1. tetragonal Mn3Al (I4/mmm, tetragonal): phonons alone in PBEsol, with the spins held in order, at 300 K (remark: relaxed again to a c axis 7% shorter than its try's) intrinsic (phonon-limited) resistivity ρ at 300 K 47.89 μΩ cm, electron mean free path due to electron-phonon scattering at 300 K 2.5 nm
2. MgNiRhAl5 (P31m), spin-orbit: if heavy: phonons alone in r²SCAN, at 300 K intrinsic (phonon-limited) resistivity ρ at 300 K 29.13 μΩ cm, r2SCAN electron mean free path at 300 K, including any spin-orbit correction 12.8 nm
3. cubic Ir3In3Ge4 (Im-3m, cubic), spin-orbit: if heavy: the Boltzmann equation for a metal (on r²SCAN's electron-phonon coupling, with PBEsol's spin-orbit correction) intrinsic (phonon-limited) resistivity ρ at 300 K 52.42 μΩ cm, ρph(300 K) along the best-conducting direction (r2SCAN, SOC-corrected where applicable) 52.42 μΩ cm, maximum-to-minimum directional resistivity ratio from r2SCAN with any spin-orbit coupling correction 1.00, r2SCAN electron mean free path at 300 K, including any spin-orbit correction 5.3 nm, r2SCAN Drude scattering time τ of electrons at 300 K, including any SOC correction 10.8 fs, ρ(300 K) for 8 nm × 8 nm wire (r2SCAN, SOC-corrected where applicable) 81.3 μΩ cm
4. rhombohedral CrTe (R-3m, rhombohedral): phonons alone in PBEsol, with the spins held in order, at 300 K (remark: relaxed again to a volume 8% smaller than its try's) intrinsic (phonon-limited) resistivity ρ at 300 K 36.70 μΩ cm, electron mean free path due to electron-phonon scattering at 300 K 5.9 nm [experiment: CrTe (B8_1 (NiAs type), P63/mmc): resistivity = 500 μΩ cm (298 K)]
5. tetragonal TaMo3 (P4/mmm, tetragonal), spin-orbit: if heavy: the Boltzmann equation for a metal (on r²SCAN's electron-phonon coupling, with PBEsol's spin-orbit correction) intrinsic (phonon-limited) resistivity ρ at 300 K 4.94 μΩ cm, maximum-to-minimum directional resistivity ratio from r2SCAN with any spin-orbit coupling correction 1.04, r2SCAN electron mean free path at 300 K, including any spin-orbit correction 19.9 nm, r2SCAN Drude scattering time τ of electrons at 300 K, including any SOC correction 20.0 fs, ρ(300 K) for 8 nm × 8 nm wire (r2SCAN, SOC-corrected where applicable) 15.7 μΩ cm
6. hexagonal Zr4BeB7 (P-6m2, hexagonal), spin-orbit: if heavy: phonons alone in r²SCAN, at 300 K intrinsic (phonon-limited) resistivity ρ at 300 K 7.59 μΩ cm, r2SCAN electron mean free path at 300 K, including any spin-orbit correction 22.4 nm
7. tetragonal Ru2Si (I4/mmm, tetragonal), spin-orbit: if heavy: phonons alone in r²SCAN, at 300 K intrinsic (phonon-limited) resistivity ρ at 300 K 25.93 μΩ cm, r2SCAN electron mean free path at 300 K, including any spin-orbit correction 3.1 nm
8. rhombohedral LaTh3C2N2 (R-3m, rhombohedral), spin-orbit: if heavy: the Boltzmann equation for a metal (on r²SCAN's electron-phonon coupling, with PBEsol's spin-orbit correction) intrinsic (phonon-limited) resistivity ρ at 300 K 41.12 μΩ cm, ρph(300 K) along the best-conducting direction (r2SCAN, SOC-corrected where applicable) 40.39 μΩ cm, maximum-to-minimum directional resistivity ratio from r2SCAN with any spin-orbit coupling correction 1.06, electron mean free path at 300 K 5.8 nm, r2SCAN Drude scattering time τ of electrons at 300 K, including any SOC correction 9.0 fs, ρ(300 K) for 8 nm × 8 nm wire (r2SCAN, SOC-corrected where applicable) 66.8 μΩ cm